Calculated properties

Ru2SrGe2 (#139) was studied in PBEsol, where its computed E_gap equals 0.0 eV.

Within PBEsol, MnPtPd2 (P4/mmm) is found to have a bulk modulus B of 201 GPa.

Au2Pd6Cr (#12) was studied in MACE-MPA-0 (machine-learned potential) (remark: not the ground state), where its bulk modulus B equals 146 GPa.

Cd2GeSe4 (P1) was studied in r2SCAN, where its CBM effective mass equals 0.18 m₀.

Hg5MgSe2Te4 (#156) was studied in PBEsol, where its density ρ equals 7.223 g/cc, its average nearest-neighbor distance equals 2.745 Å, its lattice constant a equals 4.509 Å and its mean distance between the mercury site and the 4 closest atoms equals 2.763 Å.

Ti2ScCaBa2O9 (#164) was studied in HSEsol, where its mean density of states in a window of roughly ±0.4 eV centred on EF equals 0.371 states/eV per atom.

Within v2-sregTM, CrFe5Pd2 (I4/mmm) (remark: doubtful) is found to have a computed E_gap of 0.0 eV.

Within r2SCAN+D3(BJ), C6H5ClN2 (#2) is found to have a minimum optical phonon frequency ω_min at the Γ point (imaginary modes negative) of 42.79 1/cm.

Within r2SCAN+rVV10, Pb6SSeTe4 (#8) (remark: doubtful) is found to have a CBM effective mass of 0.21 m₀.

SnIn2Pd4Sb (#6) was studied in MACE-MPA-0 (machine-learned potential) (remark: doubtful: it relaxed to a cell whose proportions differ from the given one's by over 8%), where its GH equals 24.67 GPa, its Young's modulus (Voigt–Reuss–Hill average) equals 66.60 GPa, its νH equals 0.350, its isotropic aggregate VP equals 3.360 km/s, its vt (polycrystal) equals 1.615 km/s and its θD from elastic constants equals 200.3 K.

NbTi4N4 (#87) was studied in MACE-MPA-0 (machine-learned potential), where its bulk modulus B equals 244 GPa.

Within MS0, Ba2AgIn7 (P-4m2) is found to have a mean density of states in a window of roughly ±0.2 eV centred on EF of 0.365 states/eV per atom.